Formula & Space group & System & Method & Result \\
\hline
cubic Ga$_2$Au & #225 & - & DFT (PBE) & electronic density of states near the Fermi level (within about 0.2 eV) 0.309 states/eV per atom; average band velocity magnitude at E$_F$ 11.18 10⁵ m/s \\
tetragonal AgIr$_2$W & #123 & - & DFT (PBEsol) & electronic density of states near the Fermi level (within about 0.2 eV) 0.788 states/eV per atom; average band velocity magnitude at E$_F$ 5.258 10⁵ m/s; isotropic shear modulus μ (Hill approximation) 109.6 GPa; modulus of elasticity (Hill average) 287.1 GPa; single-crystal elastic constant C11 460.9 GPa; single-crystal elastic constant C12 130.5 GPa \\
trigonal Ga$_2$PSb & #156 & lattice parameters set to In$_2$PSb values & DFT (PBE) & electronic density of states near the Fermi level (within about 0.2 eV) 0.110 states/eV per atom \\
LaB6 & Pm-3m & +3% uniaxial strain along [001] & WC & electronic density of states near the Fermi level (within about 0.2 eV) 0.137 states/eV per atom \\